Simulation summary

tetragonal As2 Cd1 (I4122, no. 98), Cd-site Zn, 1 out of 8 by r²SCAN -> cell parameter a 8.007 Å, lattice parameter c 4.675 Å, average distance from the impurity site to the 4 nearest atoms 2.578 Å, atomic volume change ΔΩ/Ω0 -2.111 %
hexagonal Cr1 Se8 Ta3 (P-6m2, no. 187) by rVV10 (remark: not the ground state) -> cell parameter a 3.490 Å, lattice parameter c 25.34 Å
tetragonal As4 La2 Mn1 Pt3 (P-4m2, no. 115) by r²SCAN (remark: not the ground state) -> cell parameter a 4.448 Å, lattice parameter c 10.06 Å
rhombohedral Cu1 F6 Rh1 (R-3, no. 148), Rh-site Bi, 1 out of 4 by r²SCAN -> cell parameter a 4.897 Å, lattice parameter c 14.02 Å, average distance from the impurity site to the 6 nearest atoms 2.238 Å, atomic volume change ΔΩ/Ω0 6.053 %
rhombohedral Ir1 Ti3 Zr2 (R-3m, no. 166) by r²SCAN -> cell parameter a 5.592 Å, lattice parameter c 12.18 Å
orthorhombic Al1 La1 (Cmcm, no. 63), Al-site Cd (4-fold site), 6.25% Cd doping by r²SCAN -> cell parameter a 9.471 Å, lattice parameter b 7.813 Å, lattice parameter c 5.777 Å, average distance from the impurity site to the 4 nearest atoms 2.845 Å, atomic volume change ΔΩ/Ω0 0.630 %
L12 PtCu3, Pt-site Au, 1 out of 8 by r²SCAN -> cell parameter a 3.689 Å, average distance from the impurity site to the 12 nearest atoms 2.628 Å, atomic volume change ΔΩ/Ω0 0.504 %
monoclinic ordered Hg0.25Mg0.75Te (Cm, no. 8) by GGA-PBEsol -> cell parameter a 7.921 Å, lattice parameter b 4.583 Å, lattice parameter c 15.09 Å, volumetric mass density 4.827 g/cm^3, avg. NN distance rNN 2.793 Å, average distance from Mg to its 4 nearest neighbors 2.792 Å
monoclinic Cr2 Ga1 K1 O8 (C2/m, no. 12), O-site S (site 1 of 3), 1 out of 24 by r²SCAN -> cell parameter a 8.724 Å, lattice parameter b 5.472 Å, lattice parameter c 7.647 Å, average distance from the dopant site to its nearest neighbor 2.025 Å, atomic volume change ΔΩ/Ω0 2.668 %
monoclinic Cd1 O3 Sn1 Zn1 (P21/m, no. 11), Zn-site Ga, 1 out of 4 by r2SCAN+D3(BJ) -> cell parameter a 5.254 Å, lattice parameter b 4.273 Å, lattice parameter c 7.558 Å, average distance from the impurity site to the 5 nearest atoms 1.951 Å, atomic volume change ΔΩ/Ω0 3.908 %
orthorhombic Ga2 In2 P1 Sb3 (Pmm2, no. 25) by r²SCAN -> cell parameter a 4.346 Å, lattice parameter b 4.378 Å, lattice parameter c 12.41 Å
monoclinic Pt1 S1 Se1 (C2/m, no. 12), Se-site Te (site 1 of 2), 1 out of 8 by r2SCAN+D3(BJ) -> cell parameter a 22.05 Å, lattice parameter b 3.649 Å, lattice parameter c 6.319 Å, average distance from the impurity site to the 3 nearest atoms 2.622 Å, atomic volume change ΔΩ/Ω0 1.727 %